DFT results

[LDA] trigonal AlGa₂P₃ (space group P3m1), -1.2% strain applied along the [1-100] axis: computed Eg (direct) = 1.688 eV
[GFN1-xTB (tight binding)] orthorhombic SnMo₃S₈ (space group Pmm2) (remark: doubtful: it relaxed to a cell whose proportions differ from the given one's by over 8%): cell volume per atom = 18 Å^3/atom